crystal & case & theory & remark & result \\
\hline
dried a-SiO2 substrate with strained Si exposed at the surface and free OH at 1.4 groups/nm² & reaction Mo(CO)6 → MoC6O6* (in which the surface's Si-O bond parts), supercell area of 1.45 nm² & r²SCAN+rVV10 & not checked against measurements; one patch of a glass that a learned potential made; the slab has a lower form & final-state energy with products adsorbed, relative to reactants at infinite separation -0.35 eV \\
amorphous Si3N4 with surface densities of 4.3 NH2 and 4.3 NH per nm² & reaction Mo(CO)6 → MoC6O6(NH2)* (in which the surface's Si-N bond parts, with what it took from the surface in brackets) at a full inhibitor layer of methanesulfonic acid (bound by MeSO3H + NH2* → CH3SO3* + NH3; 3.4 per nm²), supercell area of 1.16 nm² & ωB97M-V//r²SCAN+rVV10 & not checked against measurements; its edge-sharing tetrahedra may be unusually reactive; one patch of a glass that a learned potential made; the slab has a lower form & final-state energy with products adsorbed, relative to reactants at infinite separation 0.32 eV \\
the reaction SiH4* + F* → SiH3* + HF* on Si-terminated C54-TiSi2(111) & - & RPBE//rev-vdW-DF2 & not checked against measurements; a pose with a barely broken bond is lower & reaction energy at infinite separation of the adsorbed species 0.87 eV \\
P(CH3)3* → P(CH3)2* + CH3* on Cu(111) & - & optB88-vdW//rev-vdW-DF2 & not checked against measurements & reaction energy at infinite separation of the adsorbed species 0.95 eV \\
dissociation of adsorbed SiHCl3 into adsorbed SiHCl2 and Cl on Mo(110) & - & RPBE//rev-vdW-DF2 & not checked against measurements & reaction energy at infinite separation of the adsorbed species -2.82 eV \\
step in which adsorbed Al(CH3)3 and adsorbed RuCl4 react to give adsorbed Al(CH3)3Cl and adsorbed RuCl3 on Al-terminated RuAl(100) & - & RPBE//rev-vdW-DF2 & this method puts whole depositions too far uphill; an adsorbate has partly split; a bond is so stretched that an adsorbate may be little more than its pieces & reaction energy at infinite separation of the adsorbed species -0.17 eV \\
the reaction cyclo[CCCH2CHCHCHCH2CH]* + O* → cyclo[CCCH2CHCHCCH2CH]* + OH* on Rh(211) & - & RPBE//rev-vdW-DF2 & not checked against measurements & reaction energy at infinite separation of the adsorbed species 0.63 eV \\
4H-SiC(0001):H (one Si–H bond per topmost Si) & reaction Si-H* + HfCl4 → Si-Cl* + HfHCl3, supercell area of 0.98 nm² & ωB97M-V//r²SCAN+rVV10 & not checked against measurements; on the hexagonally stacked one of this polytype's two terraces; other bonds change too & final-state energy with products adsorbed, relative to reactants at infinite separation 0.68 eV; ΔEr for non-interacting reactants going to non-interacting products 0.89 eV; E_des of the gaseous product 0.21 eV \\
fluorinated α-Al2O3(0001), with 15.3 F per nm² & ligand transfer F* + AlCl(CH3)2 → Cl* + AlF(CH3)2, which hands Cl to a top Al atom (originally bonded to 3 O and 3 F; already with 2 Cl in place of as many F), 1.37 nm² cell & rev-vdW-DF2//r²SCAN+rVV10 & not checked against measurements; a surface atom is also pulled from its site & reaction energy with products still adsorbed, relative to the separated reactants -0.10 eV \\
silicon (100)-(2×1) with a single chlorine on each dimer atom & etch step (*Si)SiCl3 + Cl(g) → *Si• + SiCl4(g) (Cl• breaking the last Si-Si back bond; once the site has reacted with 2 Cl2), cell area 1.18 nm² & RPBE//r²SCAN+rVV10 & not checked against measurements; includes the strain of a crowded layer; its electronic state is in doubt; without the halogen atom's spin-orbit coupling & reaction energy with products still adsorbed, relative to the separated reactants -5.76 eV \\
hydrogen-passivated Si0.5Ge0.5(100)-(2×1) surface with a single H on every dimer atom & reaction Ge-H* + HfCl4 → Ge-Cl* + HfHCl3, supercell area of 1.22 nm² & rev-vdW-DF2//r²SCAN+rVV10 & not checked against measurements; one random arrangement of the alloy & final-state energy with products adsorbed, relative to reactants at infinite separation 0.52 eV; ΔEr for non-interacting reactants going to non-interacting products 1.23 eV; E_des of the gaseous product 0.71 eV \\
bare W(110) & reaction Hf(OtBu)4 → C16H35HfO4* + H* (by C-H scission; Hf(OtBu)4 = tetrakis(tert-butoxo)hafnium) at a full inhibitor layer of 3-hexyne (bound by hexyne → C6H9* + ½ H2; 3.4 per nm²), less one molecule per cell,, 1.48 nm² cell & r²SCAN+rVV10 & not checked against measurements & final-state energy with products adsorbed, relative to reactants at infinite separation -1.15 eV \\